| Formula | Space group | Case | Theory | Result |
|---|---|---|---|---|
| SrMg4Pd | Pmma | (1 0 1)-oriented surface, outermost layer half a plane of Mg, subsurface Sr | r2SCAN | out-of-plane displacement of outer magnesium atoms (positive away from the slab centre) -0.12 angstrom |
| Sr2MnTeO6 | I4/m | (0 0 1)-oriented surface, outermost layer half a plane of Sr, subsurface O | r²SCAN+U | out-of-plane displacement of outer strontium atoms (positive away from the slab centre) -0.43 angstrom |
| LaRu2P2 | I4/mmm | (1 0 3)-oriented surface, outermost layer Ru, subsurface P | r2SCAN | out-of-plane displacement of outer ruthenium atoms (positive away from the slab centre) -0.18 angstrom |
| PrAsSe | P4/nmm | (1 0 1)-oriented surface, outermost layer Se, subsurface As | r2SCAN | out-of-plane displacement of outer selenium atoms (positive away from the slab centre) 0.14 angstrom |
| C6H8ClCuN2 | C2/c | (1 0 0)-oriented surface, outermost layer H2Cl, subsurface 2 C | r²SCAN+rVV10 | out-of-plane displacement of outer chlorine atoms (positive away from the slab centre) -0.05 angstrom |
| Ba3In2O6 | I4/mmm | (0 0 1)-oriented surface, outermost layer O, subsurface Ba | r2SCAN | out-of-plane displacement of outer oxygen atoms (positive away from the slab centre) -0.02 angstrom |
| BaCaCr2O8 | P-3m1 | (10-12)-oriented surface, outermost layer O, subsurface CrO3 | r2SCAN | out-of-plane displacement of outer oxygen atoms (positive away from the slab centre) -0.34 angstrom |
| BeP2 | P41212 | (001) surface, ending in BeP over 2 P | r2SCAN | out-of-plane displacement of outer beryllium atoms (positive away from the slab centre) -0.38 angstrom; out-of-plane displacement of outer phosphorus atoms (positive away from the slab centre) 0.14 angstrom |
| BaGa2Sb2 | Pnma | (201) surface, ending in Sb over Ba and Ga | r²SCAN+rVV10 | out-of-plane displacement of outer antimony atoms (positive away from the slab centre) 0.10 angstrom |
| MgAlCrO4 | Imma | (0 0 1)-oriented surface, outermost layer half a plane of Al2O4, subsurface Mg | r²SCAN+U | out-of-plane displacement of outer aluminum atoms (positive away from the slab centre) -0.35 angstrom |
| AgCuCrF6 | C2/c | (11-1) surface, ending in half a plane of Ag over F and Cu | r²SCAN+U | out-of-plane displacement of outer silver atoms (positive away from the slab centre) -0.23 angstrom |
| TbIr4B4 | P42/n | (1 1 0)-oriented surface, outermost layer half a plane of Tb, subsurface B | r2SCAN | out-of-plane displacement of outer terbium atoms (positive away from the slab centre) -0.36 angstrom |
| Tl2Sn2S3 | C2/c | (20-1) surface, ending in TlSnS over S | r²SCAN+rVV10 | out-of-plane displacement of outer sulfur atoms (positive away from the slab centre) -0.01 angstrom; out-of-plane displacement of outer thallium atoms (positive away from the slab centre) 0.15 angstrom; out-of-plane displacement of outer tin atoms (positive away from the slab centre) -0.35 angstrom |
| Zn2Ge3O8 | P4332 | (1 0 0)-oriented surface, outermost layer half a plane of Zn, subsurface Ge3O8, 2 Zn, Ge3O8, 2 Zn, Ge3O8 and 2 Zn | r2SCAN | out-of-plane displacement of outer zinc atoms (positive away from the slab centre) -0.31 angstrom |
| Ruddlesden-Popper rubidium tetrachlorocadmate | - | (1 1 0)-oriented surface, outermost layer half a plane of Cl, subsurface Rb2CdCl2 | r²SCAN+rVV10 | out-of-plane displacement of outer chlorine atoms (positive away from the slab centre) -0.20 angstrom |
| Bi2TiO5 | Pnma | (1 0 1)-oriented surface, outermost layer O, subsurface Ti and 2 O | r2SCAN | out-of-plane displacement of outer oxygen atoms (positive away from the slab centre) -0.09 angstrom |
| Ba2P2TeO9 | P-1 | (001) surface, ending in Te over O | r2SCAN | out-of-plane displacement of outer tellurium atoms (positive away from the slab centre) -0.29 angstrom |
| ordered Mg0.75Zn0.25O | R-3m | (01-12)-oriented surface, outermost layer half a plane of O, subsurface half a plane of Mg, half a plane of O and MgZn | r2SCAN | out-of-plane displacement of outer oxygen atoms (positive away from the slab centre) -0.32 angstrom |
| t-sodium tetrathiophosphate | - | (1 0 1)-oriented surface, outermost layer half a plane of Na, subsurface Na | r2SCAN | out-of-plane displacement of outer sodium atoms (positive away from the slab centre) -0.53 angstrom |
| Sc9Mg3O2 | P-3m1 | (0001) surface, ending in Sc3Mg over O | r2SCAN | out-of-plane displacement of outer scandium atoms (positive away from the slab centre) 0.01 angstrom; out-of-plane displacement of outer magnesium atoms (positive away from the slab centre) 0.02 angstrom |
| Ba5In2Al2IrO13Cl | P63/mmc | (10-10)-oriented surface, outermost layer Ba4Al2O3Cl, subsurface 2 O | r2SCAN | out-of-plane displacement of outer aluminum atoms (positive away from the slab centre) -0.46 angstrom; out-of-plane displacement of outer chlorine atoms (positive away from the slab centre) 0.58 angstrom |
| CaAgAs | P-62m | (10-10)-oriented surface, outermost layer half a plane of CaAgAs, subsurface Ag | r2SCAN | out-of-plane displacement of outer calcium atoms (positive away from the slab centre) -0.10 angstrom; out-of-plane displacement of outer silver atoms (positive away from the slab centre) -0.41 angstrom; out-of-plane displacement of outer arsenic atoms (positive away from the slab centre) 0.11 angstrom |
| Hf3Ti3NiSb2 | P-62m | (10-10)-oriented surface, outermost layer Hf, subsurface Sb | r2SCAN | out-of-plane displacement of outer hafnium atoms (positive away from the slab centre) -0.28 angstrom |
| La6Bi2Sb3Se | C2/m | (1 0 0)-oriented surface, outermost layer La2BiSb, subsurface La2SbSe | r²SCAN+rVV10 | out-of-plane displacement of outer bismuth atoms (positive away from the slab centre) 0.10 angstrom; out-of-plane displacement of outer antimony atoms (positive away from the slab centre) 0.01 angstrom |
| Ti3Rh2In3 | P-62m | (0001)-oriented surface, outermost layer half a plane of Ti, subsurface Rh2In3 | r2SCAN | out-of-plane displacement of outer titanium atoms (positive away from the slab centre) -0.32 angstrom |
| ordered ScTe0.75Se0.25 | Cmmm | (2 0 1)-oriented surface, outermost layer Sc, subsurface Sc2Te3Se | r2SCAN | out-of-plane displacement of outer scandium atoms (positive away from the slab centre) -0.34 angstrom |
| ferrous aluminate | I41/amd | (0 0 1)-oriented surface, outermost layer half a plane of Fe, subsurface 2 O | r²SCAN+U | out-of-plane displacement of outer iron atoms (positive away from the slab centre) -0.48 angstrom |
| sodium metathioborate | R-3c | (0001)-oriented surface, outermost layer NaBS2, subsurface NaBS2 | r2SCAN | out-of-plane displacement of outer sodium atoms (positive away from the slab centre) -0.38 angstrom; out-of-plane displacement of outer boron atoms (positive away from the slab centre) 0.19 angstrom |
| hexagonal barium metatitanate | - | (10-12)-oriented surface, outermost layer 2 O, subsurface half a plane of Ba4O4, Ti and O | r2SCAN | out-of-plane displacement of outer oxygen atoms (positive away from the slab centre) -0.07 angstrom |
| Heusler Co2MnGa | - | (1 1 0)-oriented surface, outermost layer Co2MnGa, subsurface Co2MnGa | r2SCAN | out-of-plane displacement of outer cobalt atoms (positive away from the slab centre) 0.06 angstrom; out-of-plane displacement of outer manganese atoms (positive away from the slab centre) -0.04 angstrom; out-of-plane displacement of outer gallium atoms (positive away from the slab centre) -0.03 angstrom |
| RbCdBr3 | Pnma | (001) surface, ending in Br over Rb | r²SCAN+rVV10 | out-of-plane displacement of outer bromine atoms (positive away from the slab centre) 0.00 angstrom |
| La2Pd2In | P4/mbm | (1 0 0)-oriented surface, outermost layer half a plane of In, subsurface Pd | r2SCAN | out-of-plane displacement of outer indium atoms (positive away from the slab centre) -0.31 angstrom |